Computed values

- SnGe [#186]: r2SCAN meta-GGA volume 29 Å³ per atom
- Y2TaNbO8 [#3], Va_O (q = 0) center (site 3 of 4), 24-atom cell, from the pure elements: DFT (PBE) formation energy 6.4 eV